DFT results

Compound; Symmetry; Method; Bulk modulus [GPa]
Ga₅Al₃N₇P; P3m1; SevenNet-0 (machine-learned potential); 156
AgPd₄Sn; R3; PET-MAD-S 1.6 (machine-learned potential); 135
MgGa₂Se₂Te₂; P1; MACE-MPA-0 (machine-learned potential); 31
MnS₂O₆F₂ (manganese(II) fluorosulfate); P3̄; LDA+U; 32
Ti₃PtO; I4/mcm; PBEsol; 205
Sr₂AgZn; P4/mmm; PBEsol; 31
Rb₄CuAu₃O₈; Cm; MACE-MPA-0 (machine-learned potential); 32
La₆InSn₂; P6̄2m; PBEsol; 48
CaYSeS; R3m; PBEsol; 74
Hf₃Pt₂NiAl₃; P6̄2m; MACE-MPA-0 (machine-learned potential); 163
Hg2Zn3S3Te2; Cm; Stillinger-Weber (force field); 74
Ga4AlPSb4; Imm2; PET-OMAD-S (machine-learned potential); 53
Y3NbO7; C2221; MACE-MPA-0+D3(BJ) (machine-learned potential); 141
TaTi₂Si₃; P2/m; PET-OMAD-S (machine-learned potential); 146
RbTlIn₂Cl₄; P2/m; optB88-vdW; 21
Al₅PSb₄; Imm2; PBEsol; 58
BaAl₂Po₄; I422; PET-MAD-S 1.6 (machine-learned potential); 22
HgZn₂S₃; Pmm2; SevenNet-0+D3(BJ) (machine-learned potential); 68
Ti₃Mo; Fm3̄m; PET-OMat-S (machine-learned potential); 125
Ta₄Se₃S₃; Pm; r2SCAN; 83
CoPt₃; P4/mmm; MEAM (force field); 256
In₂CS; P4̄m2; PET-OMAD-S+D3(BJ) (machine-learned potential); 86
Zn₃CoTe₄O₁₂; P1̄; MACE-MPA-0 (machine-learned potential); 95
W₂RuPt; I4/mmm; PBEsol; 334
HfPtNiIn; F4̄3m; MACE-MPA-0 (machine-learned potential); 157
MgCd2ZnS4; R3m; SevenNet-l3i5+D3(BJ) (machine-learned potential); 62
Sc₂HfPd₃Ge₃; Amm2; PBEsol; 146
Al₂PBi; I4̄2d; r2SCAN; 65
YMoN₃; Pmc2₁; SevenNet-l3i5 (machine-learned potential); 104
Mg₁₅Rh₃CuHg₂; C2/m; r2SCAN; 59
Ti2NiSi2; P4/mbm; MACE-MPA-0 (machine-learned potential); 167
Ba₂HfS₂Se₂; I4/mmm; PBEsol; 59